DFT results

[evGW0@r2SCAN] CuAu-ordered copper indium sulfide (space group No. 115): calculated band-gap energy = 0.55 eV [experiment: CuInS2 (tetragonal, I-42d): band gap 1.5 eV (direct)]